First-principles data

LaPt2 (#65) was studied in the RPA on formation and cohesion (on r2SCAN's orbitals), where its RPA formation energy equals -0.93 eV per atom. CoGa2Ni (#225) was studied in the RPA on formation and cohesion (on r2SCAN's orbitals) (remark: from ferromagnetic hcp Co), where its RPA formation energy equals -0.253 eV per atom. Within the RPA on formation and cohesion (on r2SCAN's orbitals), OS2Y2 (#12) is found to have a RPA formation energy of -2.88 eV per atom and an atomisation energy per atom within the random phase approximation (RPA) of 6.17 eV per atom. Within the RPA on formation and cohesion (on r2SCAN's orbitals), defect chalcopyrite CdGa2Se4 (#82) is found to have a RPA formation energy of -0.76 eV per atom and an atomisation energy per atom within the random phase approximation (RPA) of 3.04 eV per atom.